DFT results

Calculations on CrHgPb<sub>2</sub>O<sub>6</sub> [P-1] with DFT-r2SCAN yield an E<sub>form</sub> of -1.41 eV/atom.
With r2SCAN+D4, we obtain for Te<sub>2</sub>S<sub>3</sub>Br<sub>2</sub> [C2] an E<sub>form</sub> of 0.03 eV/atom.
Calculations on ThFeI<sub>5</sub>Br [C2/m] with r2SCAN+U yield an E<sub>form</sub> of -1.09 eV/atom.
With vdW-DF3-opt2, we obtain for BaNaSb [P-62m] an E<sub>form</sub> of -0.91 eV/atom.
Calculations on NiNbP [Pnma] with DFT-PBE yield an E<sub>form</sub> of -0.87 eV/atom.
Calculations on PdBaSe<sub>2</sub>S<sub>4</sub> [P4<sub>2</sub>/m] with r2SCAN+rVV10 yield an E<sub>form</sub> of -0.74 eV/atom.
Measurements on AlCu3 (phase not stated) find a formation enthalpy of -16.8 kcal/mol (298 K). With DFT-r2SCAN, we obtain for β1-AlCu<sub>3</sub> [Fm-3m] an E<sub>form</sub> of -0.18 eV/atom.
With r2SCAN+rVV10, we obtain for LaBiO2I2 [P4mm] an E<sub>form</sub> of -2.08 eV/atom.
Calculations on V<sub>2</sub>LuTl<sub>3</sub>O<sub>8</sub> [P-3m1] with r2SCAN+rVV10 yield an E<sub>form</sub> of -2.36 eV/atom.
Calculations on Mn<sub>2</sub>GeN<sub>4</sub> [Fd-3m] with DFT-r2SCAN yield an E<sub>form</sub> of -0.41 eV/atom.
Calculations on MnCsBr<sub>3</sub> [P6<sub>3</sub>/mmc] with r2SCAN+U+rVV10 yield an E<sub>form</sub> of -1.64 eV/atom.
With DFT-r2SCAN, we obtain for Cd<sub>4</sub>GdLi<sub>4</sub> [I4/mmm] an E<sub>form</sub> of -0.24 eV/atom.
With DFT-r2SCAN, we obtain for ordered Cs<sub>0.5</sub>Rb<sub>1.5</sub>O [P-4m2] an E<sub>form</sub> of -1.05 eV/atom.
Calculations on 1T-PdSe<sub>2</sub> with r2SCAN+rVV10 yield an E<sub>form</sub> of -0.32 eV/atom.
With r2SCAN+rVV10, we obtain for VCsH<sub>3</sub> [Ama2] an E<sub>form</sub> of -0.10 eV/atom.
Calculations on NbBaS<sub>3</sub> [P6<sub>3</sub>/mmc] with DFT-r2SCAN yield an E<sub>form</sub> of -1.75 eV/atom.